monoclinic In₃AlSc₂N₆ (space group C2/m); DFT-LDA; mean atomic volume: 11.1 Å3/atom
monoclinic In₂SeS (space group Cm), freestanding sheet, 1-layer; vdW-DF-cx; calculated smallest valence-to-conduction band gap at the same k-point: 1.863 eV
(110)-oriented zincblende cadmium telluride surface, d_slab = 4.7 Å; HSE06 hybrid DFT; E_vac − E_VBM: 5.90 eV [experimental value: ionisation energy = 5.79 eV (single crystal, (110) face, 1x1 surface)]
(010)-oriented orthorhombic GaIn₂As₂Sb surface (space group Imm2), d_slab = 6.4 Å; HSE06+D3(BJ); calculated bandgap: 0.78 eV